Computed values

When the reaction CH3OH* → CH3O* + H* on Ir(111) precovered with 1.9 (MeCp) per nm² (1.61 nm² cell) is calculated with r2SCAN+rVV10//rev-vdW-DF2 (remark: not checked against measurements), the energy change of the surface reaction, each species adsorbed on its own is -0.10 eV.

We ran RPBE//rev-vdW-DF2 on the H-transfer step from adsorbed CH3C(O)CHC(CH2)O to the Rh(100) surface, CH3C(O)CHC(CH2)O* → CH2C(O)CHC(CH2)O* + H* (remark: not checked against measurements) and found that its energy change of the surface reaction, each species adsorbed on its own is -0.29 eV.

When the reaction Zr(C2H5)Cp2Cl* + H* → ZrCp2Cl* + C2H6* on Al-terminated D023-ZrAl3(110) is calculated with rev-vdW-DF2 (remark: this method puts whole depositions too far uphill), the energy change of the surface reaction, each species adsorbed on its own is -0.88 eV.